r2SCAN shifted to the HSE06 gap gives Li₃BaReN₃ (space group R3̄) a calculated onset energy in excess of the band gap Eg of 0.12 eV, an absorption threshold for vertical transitions at α = 10 μm⁻¹ of 1.58 eV, a direct optical absorption coefficient α at λ = 589 nm of 23 per μm and an ideal PCE at 0.5 μm absorber thickness (direct transitions only) of 27.9 %.

r2SCAN+rVV10 shifted to the HSE06 gap gives K₅PtO₂Te (space group P4/mmm) a calculated onset energy in excess of the band gap Eg of 1.04 eV, an absorption threshold for vertical transitions at α = 10 μm⁻¹ of 4.24 eV, a direct optical absorption coefficient α at λ = 589 nm of 0.0060 per μm and an ideal PCE at 0.5 μm absorber thickness (direct transitions only) of 6.5 %.

r2SCAN+U shifted to the HSE06 gap gives MnV2O6 (space group C2/c) a calculated onset energy in excess of the band gap Eg of 0.07 eV, an absorption threshold for vertical transitions at α = 10 μm⁻¹ of 2.89 eV, a direct optical absorption coefficient α at λ = 589 nm of 0.00 per μm and an ideal PCE at 0.5 μm absorber thickness (direct transitions only) of 8.0 %.

r2SCAN+rVV10 shifted to the HSE06 gap predicts that AgS₂O₆Cl₂ (space group P1̄) has a calculated onset energy in excess of the band gap Eg of 0.06 eV, an absorption threshold for vertical transitions at α = 10 μm⁻¹ of 2.18 eV, a direct optical absorption coefficient α at λ = 589 nm of 0.00 per μm and an ideal PCE at 0.5 μm absorber thickness (direct transitions only) of 18.0 %.

r2SCAN+U shifted to the HSE06 gap predicts that CeBiO2Cl2 (space group P4mm) has a calculated onset energy in excess of the band gap Eg of 2.47 eV, an absorption threshold for vertical transitions at α = 10 μm⁻¹ of 5.49 eV, a direct optical absorption coefficient α at λ = 589 nm of 0.00 per μm and an ideal PCE at 0.5 μm absorber thickness (direct transitions only) of 2.3 %.

r2SCAN shifted to the HSE06 gap gives Ho₂S₃ (space group Pnma) (remark: 4f levels left out) a calculated onset energy in excess of the band gap Eg of 0.71 eV, an absorption threshold for vertical transitions at α = 10 μm⁻¹ of 2.84 eV, a direct optical absorption coefficient α at λ = 589 nm of 1.2 per μm and an ideal PCE at 0.5 μm absorber thickness (direct transitions only) of 13.9 %.

r2SCAN shifted to the HSE06 gap gives Bi₄(BO₃)₄(O₂) (space group P1̄) a calculated onset energy in excess of the band gap Eg of 0.26 eV, an absorption threshold for vertical transitions at α = 10 μm⁻¹ of 5.55 eV, a direct optical absorption coefficient α at λ = 589 nm of 8.3 per μm and an ideal PCE at 0.5 μm absorber thickness (direct transitions only) of 21.1 %.

r2SCAN shifted to the HSE06 gap gives Ac2UNpO8 (space group P-1) a calculated onset energy in excess of the band gap Eg of 0.17 eV, an absorption threshold for vertical transitions at α = 10 μm⁻¹ of 2.75 eV, a direct optical absorption coefficient α at λ = 589 nm of 0.00 per μm and an ideal PCE at 0.5 μm absorber thickness (direct transitions only) of 7.1 %.

r2SCAN+rVV10 shifted to the HSE06 gap predicts that Ba₄NpS₆ (space group R3̄c) has a calculated onset energy in excess of the band gap Eg of 0.22 eV, an absorption threshold for vertical transitions at α = 10 μm⁻¹ of 3.69 eV, a direct optical absorption coefficient α at λ = 589 nm of 0.00 per μm and an ideal PCE at 0.5 μm absorber thickness (direct transitions only) of 5.3 %.

r2SCAN shifted to the HSE06 gap with spin–orbit coupling predicts that KLi₂AcBi₂ (space group P3̄m1) has a calculated onset energy in excess of the band gap Eg of 0.50 eV, an absorption threshold for vertical transitions at α = 10 μm⁻¹ of 1.26 eV, a direct optical absorption coefficient α at λ = 589 nm of 32 per μm and an ideal PCE at 0.5 μm absorber thickness (direct transitions only) of 10.7 %.

r2SCAN+U shifted to the HSE06 gap predicts that MnCrV₄O₁₂ (space group P1) has a calculated onset energy in excess of the band gap Eg of 0.07 eV, an absorption threshold for vertical transitions at α = 10 μm⁻¹ of 2.55 eV, a direct optical absorption coefficient α at λ = 589 nm of 2.1 per μm and an ideal PCE at 0.5 μm absorber thickness (direct transitions only) of 28.7 %.

r2SCAN shifted to the HSE06 gap gives Na₅AgP₂ (space group P6₃/mmc) a calculated onset energy in excess of the band gap Eg of 0.51 eV, an absorption threshold for vertical transitions at α = 10 μm⁻¹ of 2.25 eV, a direct optical absorption coefficient α at λ = 589 nm of 4.7 per μm and an ideal PCE at 0.5 μm absorber thickness (direct transitions only) of 20.3 %.

r2SCAN shifted to the HSE06 gap predicts that Np₂Zr₂O₅Se₂ (space group I4/mmm) has a calculated onset energy in excess of the band gap Eg of 0.00 eV, an absorption threshold for vertical transitions at α = 10 μm⁻¹ of 2.37 eV, a direct optical absorption coefficient α at λ = 589 nm of 7.1 per μm and an ideal PCE at 0.5 μm absorber thickness (direct transitions only) of 30.8 %.

r2SCAN+U shifted to the HSE06 gap gives Ba₂SrCr₂O₈ (space group P1) a calculated onset energy in excess of the band gap Eg of 0.04 eV, an absorption threshold for vertical transitions at α = 10 μm⁻¹ of 2.46 eV, a direct optical absorption coefficient α at λ = 589 nm of 0.00 per μm and an ideal PCE at 0.5 μm absorber thickness (direct transitions only) of 9.5 %.

r2SCAN shifted to the HSE06 gap predicts that CuGa₃P₂Se₂ (space group P4̄m2) has a calculated onset energy in excess of the band gap Eg of 0.09 eV, an absorption threshold for vertical transitions at α = 10 μm⁻¹ of 2.75 eV, a direct optical absorption coefficient α at λ = 589 nm of 3.3 per μm and an ideal PCE at 0.5 μm absorber thickness (direct transitions only) of 26.9 %.

r2SCAN+rVV10 shifted to the HSE06 gap gives C₁₄H₁₃NO₆ (space group P1̄) a calculated onset energy in excess of the band gap Eg of 0.03 eV, an absorption threshold for vertical transitions at α = 10 μm⁻¹ of 2.52 eV, a direct optical absorption coefficient α at λ = 589 nm of 0.00 per μm and an ideal PCE at 0.5 μm absorber thickness (direct transitions only) of 4.4 %.

r2SCAN+U shifted to the HSE06 gap gives Na3Ni2OsO6 (space group C2/m) a calculated onset energy in excess of the band gap Eg of 0.60 eV, an absorption threshold for vertical transitions at α = 10 μm⁻¹ of 3.22 eV, a direct optical absorption coefficient α at λ = 589 nm of 0.00 per μm and an ideal PCE at 0.5 μm absorber thickness (direct transitions only) of 5.7 %.

r2SCAN+rVV10 shifted to the HSE06 gap predicts that Rb3La2NdTe6 (space group C2/m) (remark: 4f levels left out) has a calculated onset energy in excess of the band gap Eg of 0.58 eV, an absorption threshold for vertical transitions at α = 10 μm⁻¹ of 2.83 eV, a direct optical absorption coefficient α at λ = 589 nm of 0.00 per μm and an ideal PCE at 0.5 μm absorber thickness (direct transitions only) of 6.5 %.

r2SCAN shifted to the HSE06 gap gives SrBiPaO₂ (space group I4mm) a calculated onset energy in excess of the band gap Eg of 0.07 eV, an absorption threshold for vertical transitions at α = 10 μm⁻¹ of 0.69 eV, a direct optical absorption coefficient α at λ = 589 nm of 29 per μm and an ideal PCE at 0.5 μm absorber thickness (direct transitions only) of 12.7 %.

r2SCAN shifted to the HSE06 gap predicts that AgPu(PO₄)₂ (space group P1̄) has a calculated onset energy in excess of the band gap Eg of 0.07 eV, an absorption threshold for vertical transitions at α = 10 μm⁻¹ of 2.76 eV, a direct optical absorption coefficient α at λ = 589 nm of 0.00 per μm and an ideal PCE at 0.5 μm absorber thickness (direct transitions only) of 14.0 %.

r2SCAN+rVV10 shifted to the HSE06 gap gives C12H9Br3N2Zn (space group P-1) a calculated onset energy in excess of the band gap Eg of 0.08 eV, an absorption threshold for vertical transitions at α = 10 μm⁻¹ of 3.03 eV, a direct optical absorption coefficient α at λ = 589 nm of 0.00 per μm and an ideal PCE at 0.5 μm absorber thickness (direct transitions only) of 6.5 %.

r2SCAN shifted to the HSE06 gap predicts that K₆RhF₁₂ (space group P1̄) has a calculated onset energy in excess of the band gap Eg of 0.25 eV, an absorption threshold for vertical transitions at α = 10 μm⁻¹ of 3.00 eV, a direct optical absorption coefficient α at λ = 589 nm of 0.00 per μm and an ideal PCE at 0.5 μm absorber thickness (direct transitions only) of 7.1 %.

r2SCAN+U shifted to the HSE06 gap predicts that La₂CoPdO₆ (space group P2₁/c) has a calculated onset energy in excess of the band gap Eg of 0.29 eV, an absorption threshold for vertical transitions at α = 10 μm⁻¹ of 2.70 eV, a direct optical absorption coefficient α at λ = 589 nm of 0.00 per μm and an ideal PCE at 0.5 μm absorber thickness (direct transitions only) of 10.3 %.

r2SCAN shifted to the HSE06 gap predicts that Na₂HgThS₄ (space group P2/m) has a calculated onset energy in excess of the band gap Eg of 0.75 eV, an absorption threshold for vertical transitions at α = 10 μm⁻¹ of 3.22 eV, a direct optical absorption coefficient α at λ = 589 nm of 0.00 per μm and an ideal PCE at 0.5 μm absorber thickness (direct transitions only) of 7.8 %.